Computed values

DFT-r2SCAN predicts that Ba2ScFeO6 (space group Fm-3m) (remark: not the ground state) has a net moment of 0.30 μB per atom.
DFT-PBEsol gives TiPdTe4 (space group P-3m1) (on the lattice of PtPdTe4) a net moment of 0.07 μB per atom.
rev-vdW-DF2 gives Sc5FePo6 (space group P-31m) (remark: not the ground state) a net moment of 0.25 μB per atom.
DFT (LDA) predicts that Mn2CoZn (space group P4mm) (at 10 GPa) has a net moment of 1.35 μB per atom.
mTASK gives Mg3VO4 (space group P2/c) (-1.2% biaxial strain in the (100) plane) a net moment of 0.00 μB per atom.
LDA (VWN) predicts that Sr2RuAlO6 (space group Fm-3m) (+1.5% biaxial strain in the (001) plane) (remark: not the ground state) has a net moment of 0.18 μB per atom.
DFT-r2SCAN predicts that LaEr2Ga (space group P4/mmm) has a net moment of 1.40 μB per atom.
r2SCAN+rVV10 gives Ti2V3S4Se6 (space group P3m1) a net moment of 0.21 μB per atom.
DFT-r2SCAN gives V2Co3 (space group I4/mmm) (at 8 GPa) a net moment of 0.43 μB per atom.
rVV10 predicts that MgFePt2 (space group P4/mmm) (+1% biaxial strain in the (001) plane) has a net moment of 0.88 μB per atom.
DFT-r2SCAN predicts that FePt2 (space group Immm) has a net moment of 1.30 μB per atom.
DFT (LDA) predicts that Y2Co2Te (space group P-6m2) has a net moment of 0.10 μB per atom.